First-principles data

Calculations on P replacing Si (site 9 of 9) in Ge7 Si9 (#8) (on 1 of 27 sublattice sites) with DFT (r2SCAN) yield an average of the 4 shortest interatomic distances from the doping site of 2.384 angstrom and a per-atom volume change ΔV/V0 of -0.421 %. Calculations on O replacing N in As4 Ga7 N3 (#146) (on 1 of 6 sublattice sites) with DFT (r2SCAN) (remark: doubtful: a label or description may not fit the structure that was computed) yield an average of the 4 shortest interatomic distances from the doping site of 2.186 angstrom.